Task: estimate the DFT-PBEsol result for Cs2NaAlCl6 (Fm-3m, cubic).
Answer: cell volume per atom 27 A^3/atom

Task: estimate the DFT-PBE result for ZrPdSn (F-43m) (+1.5% biaxial strain in the (111) plane).
Answer: calculated direct gap Eg,dir 0.916 eV

Q: What does MACE-MPA-0+D3(BJ) (machine-learned potential) give for Na3Cl2I (P-6m2, hexagonal)?
A: The bulk modulus K is 21 GPa.

Q: What does DFT-PBEsol give for MnHg2Ga2 (Fmmm) (remark: not the ground state)?
A: The longest center-to-vertex distance in the Hg coordination polyhedron is 2.951 Å.

Experiment gives VN (B1, Fm-3m) a bulk modulus of 268 GPa (film on MgO substrate).
Q: What does DFT-r2SCAN give for VN (vanadium(III) nitride) (P63mc, hexagonal)?
A: The bulk modulus K is 246 GPa.

Task: estimate the PBE+D3(BJ) result for ordered LaCl1.5I1.5 (Amm2, orthorhombic) (remark: doubtful).
Answer: hole conductivity effective mass (directional harmonic mean) 0.820 m₀

Q: What does DFT-PBEsol give for BaPbCu2O4 (Amm2) (remark: doubtful: it includes the strain energy of another functional's geometry)?
A: The heat of formation is -1.2 eV atom⁻¹.

Q: What does PBE+D3(BJ) give for TaW2SnSe3S5 (P3m1) (+1.6% biaxial strain in the (0001) plane)?
A: The elastic strain energy is 5.301 meV per atom and the average in-plane stress (tensile positive) is 2.495 GPa.

Q: What does DFT-PBEsol give for KAlTe2 (P3m1, trigonal) (on the lattice of AgAlTe2)?
A: The ⟨dNN⟩ is 2.560 Å and the avg. NN distance at the K site (4 neighbors) is 2.904 Å.

Task: estimate the DFT-PBEsol result for Sb2RuFeO6 (Pmm2) (remark: doubtful).
Answer: cell volume per atom 13 A^3/atom

Q: What does MACE-MPA-0 (machine-learned potential) give for CuInPI (I212121, orthorhombic) (+1.5% shear strain between [010] and [001])?
A: The elastic strain energy is 0.268 meV per atom and the tangential stress is 0.205 GPa.

Q: What does DFT-r2SCAN give for Sc2AsPO8 (I-4m2, tetragonal)?
A: The cell volume per atom is 11 A^3/atom.

Task: estimate the DFT-r2SCAN result for CsNiAlF6 (Imma, orthorhombic).
Answer: magnetic moment per atom 0.0 μB/atom

Task: estimate the LAK result for ordered Zr0.5Hf0.5O2 (P-4m2, tetragonal).
Answer: me* 0.93 m₀

Q: What does PBE+U give for Zr2N2O (I4/mmm, tetragonal) (remark: doubtful)?
A: The hole conductivity effective mass (directional harmonic mean) is 0.726 m₀.

Task: estimate the DFT-PBEsol result for RuNiGeSi (P21) (-0.5% uniaxial strain along [010]).
Answer: longest center-to-vertex distance in the Si coordination polyhedron 2.982 Å and avg. transverse strain εT 0.183 %

Task: estimate the DFT-PBEsol result for ordered Sn0.5Ge0.5O2 (P321, trigonal).
Answer: calculated electronic band gap 2.2 eV

Q: What does RPBE give for Ti4FeIr2Co (R-3m, rhombohedral)?
A: The calculated electronic band gap is 0.0 eV.

Task: estimate the rigid-ion Morse (force field) result for Zn4GeSiO8 (I-4) (+0.75% uniaxial strain along [001]).
Answer: elastic strain energy 0.129 meV per atom and σ_uniaxial (tensile > 0) 0.476 GPa

Q: What does DFT-r2SCAN give for ordered CuMgAs0.25P0.75 (P-43m, cubic)?
A: The me* is 0.37 m₀.

Task: estimate the PBE+D3(BJ) result for InCuH2O2 (P-4m2, tetragonal) (at 4 GPa) (remark: doubtful).
Answer: near-Fermi-level density of states (DOS, window half-width ≈ 0.2 eV) 0.090 states/eV per atom

Q: What does DFT-PBEsol give for RuIrGeSi (P4mm) (+0.5% biaxial strain in the (001) plane)?
A: The ε⊥ (normal to the (001) plane) is -0.559 %.

Task: estimate the DFT-PBEsol result for Ti2SiO6 (C2, monoclinic) (-3% uniaxial strain along [001]).
Answer: longest center-to-vertex distance in the Ti coordination polyhedron 1.820 Å

As measured, Ge (Fd-3m) has a highest zone-centre phonon of 301 cm⁻¹ (diamond type, Raman scattering).
Q: What does DFT-PBE give for diamond-cubic Ge (Fd-3m) (remark: without LO-TO splitting)?
A: The ω_max(Γ) is 275 cm^-1.